DFT results

Ru80C20 (amorphous), melt-and-quench method by LDA on PBEsol geometries (remark: not fully relaxed; a learned potential made the glass) -> g(EF) 0.88 states/(eV atom)